Q: What does r²SCAN give for La(SeO3)F in #2?
A: The volume is 19 Å³ per atom.